First-principles data

RPBE//rev-vdW-DF2 gives HCOO/Ru(101̄5) precovered with p-cymene at a density of 0.6 nm⁻² (1.69 nm² cell, cymene: p-cymene) (remark: the same calculation in rev-vdW-DF2 missed its lab check on clean surfaces; the search may have missed a lower arrangement of the layer; the clean surface's cell may differ in width) a change in adsorption energy from the clean surface (positive if weaker) of 0.17 eV.

optB88-vdW//rev-vdW-DF2 predicts that Mo((CH3)3CN)2Cl2 adsorbed on Mo(110) precovered with 6.8 Cl per nm² (1.75 nm² cell) (remark: the same calculation in rev-vdW-DF2 missed its lab check on clean surfaces; a ligand has nearly left the adsorbed molecule; an adsorbed state may be short-lived; it may split as it lands) has a change in adsorption energy from the clean surface (positive if weaker) of 3.54 eV.

r2SCAN+rVV10//rev-vdW-DF2 predicts that Ir(cod)Cp adsorbed on Ir(111) precovered with 5.6 NH per nm² (1.61 nm² cell, cod: 1,5-cyclooctadiene) (remark: the same calculation in rev-vdW-DF2 missed its lab check on clean surfaces; the layer has a lower arrangement that the search missed; the search may have missed a lower arrangement of the layer; it binds differently on the clean surface) has a change in adsorption energy from the clean surface (positive if weaker) of 0.29 eV.

RPBE//rev-vdW-DF2 gives Rh(acac)(cod) adsorbed on Rh(111) precovered with 23.5 B per nm² (1.57 nm² cell, acac: acetylacetonate, cod: 1,5-cyclooctadiene) (remark: the same calculation in rev-vdW-DF2 missed its lab check on clean surfaces; the surface itself rearranges; an adsorbed state may be short-lived; the layer has a lower arrangement that the search missed; the search may have missed a lower arrangement of the layer; it binds differently on the clean surface) a change in adsorption energy from the clean surface (positive if weaker) of -0.71 eV.

rev-vdW-DF2 gives NiCp2 adsorbed on Ni/Si-terminated NiSi(111) precovered with 7.8 Ni per nm² (1.54 nm² cell) (remark: this method missed its lab check on clean surfaces; an adsorbate's ring lies on the surface, and has nearly left its metal; it binds differently on the clean surface) a change in adsorption energy from the clean surface (positive if weaker) of -1.43 eV.